| formula | space group | theory | result |
|---|---|---|---|
| KAlP | C2/m, #12 | DFT-HSE06 | calculated least direct gap 1.83 eV; calculated band gap with spin-orbit coupling 1.11 eV |
| C$_6$H$_6$CuIN$_2$O | P2$_1$/c, #14 | DFT-HSE06 | calculated least direct gap 2.40 eV; calculated band gap with spin-orbit coupling 2.33 eV; calculated least direct gap with spin-orbit coupling 2.33 eV |
| beta-In(IO$_3$)$_3$ | - | GW (G₀W₀@r2SCAN) | calculated least direct gap 5.26 eV; quasiparticle weight at valence top 0.76; quasiparticle weight at conduction bottom 0.82; calculated band gap with spin-orbit coupling 5.15 eV; calculated least direct gap with spin-orbit coupling 5.23 eV |
| KGdNb6Cl18 | R3 | r2SCAN+rVV10 | calculated least direct gap 1.20 eV |
| RbLaTeCl$_2$ | Cmcm, #63 | DFT-HSE06 | calculated least direct gap 1.88 eV; calculated band gap with spin-orbit coupling 1.58 eV; calculated least direct gap with spin-orbit coupling 1.58 eV |
| NiNpMoO$_6$ | P$\bar{3}$1c, #163 | DFT-HSE06 | calculated least direct gap 1.18 eV |
| Li$_2$MgZrO$_4$ | I$\bar{4}$m2, #119 | DFT-HSE06 | calculated least direct gap 4.93 eV; calculated band gap with spin-orbit coupling 4.71 eV |
| C4H5CdClN2O3 | P2_1/c | DFT-HSE06 | calculated least direct gap 5.35 eV; calculated band gap with spin-orbit coupling 5.35 eV |
| Sr$_3$Ce$_2$ZrN$_6$ | C2/m, #12 | DFT-r2SCAN | calculated least direct gap 1.29 eV |
| CuFeIrO6 | P-31c | DFT-HSE06 | calculated least direct gap 0.67 eV |
| Cs$_2$HfIBr$_5$ | I4mm, #107 | DFT-HSE06 | calculated least direct gap 3.73 eV; calculated band gap with spin-orbit coupling 3.41 eV; calculated least direct gap with spin-orbit coupling 3.41 eV |
| C$_{12}$H$_{10}$N$_2$O$_5$ | P$\bar{1}$, #2 | r2SCAN+rVV10 | calculated least direct gap 2.52 eV |